{"compound": "orthorhombic ε-Ga2O3", "lab value": "Ga2O3 (C2/m): cohesive energy = 4.94 eV per atom (heats of formation); Ga2O3 (α, R-3c): density = 6.44 g/cm³ (X-ray density)", "method": "r2SCAN meta-GGA", "density [g/cm³]": 6.13, "energy above competing phases [meV/atom]": 16, "cohesive energy [eV/atom]": 4.91}